Calculated properties

[RPBE on rescaled r2SCAN geometries] NbAs in I4₁md, No. 109, freestanding 0.69 nm thick membrane with (100) surface orientation, made, 4-atomic-layer slab, ordered H adsorption on the top side at a coverage of 2.4 × 10¹⁴ atoms/cm², conduction along [001] at 300 K (remark: not checked against measurements; a slightly lower magnetic state may exist): ballistic electrical conductance per unit transverse length = 2.20 G₀/nm, specific ballistic conductance Gb/A = 0.244 ×10¹⁵ S/m², Sharvin conductance per unit area relative to the bulk value = 11.0, σ/σ_bulk (same constant τ) = 10.8
[rev-vdW-DF2] CH₂CHCH(ads) on Ni(111): q_Bader(ads) = -0.54 e, change in work function due to adsorption of one adsorbate per 0.85 nm² = -0.70 eV, harmonic ν_max of the adsorbate = 3014 cm^-1
[r2SCAN+rVV10] α-cristobalite SiO₂(101) at a hydroxyl coverage of 4.9 nm⁻² (one OH per silanol Si), reaction O-AlMe2* + OH → O-AlMe(OH)* + Me (ligand's substitution by a radical; following O-H* + AlMe3 → O-AlMe2* + CH4; the grafted Al is bonded to one O and one OH of the surface), periodic cell with a 1.63 nm² cross section (remark: charges from the smooth valence density): effective Bader charge at the TS geometry of the Al atom taking part in the reaction = 2.37 e, effective Bader charge at the TS geometry of the C atom taking part in the reaction = -0.34 e, effective Bader charge at the TS geometry of the O atom taking part in the reaction = -1.45 e
[PBE0-D3(BJ)] gaseous MoMeCl5: Mo-C bond length (central atom to ligand) = 2.150 Å, r_min(Mo–Cl), centre to ligand = 2.255 Å, longest Mo-Cl bond length, centre to ligand = 2.389 Å, intrinsic atomic orbital charge on the central Mo = 1.25 e, net atomic charge of the central molybdenum atom by Bader partitioning = 2.14 e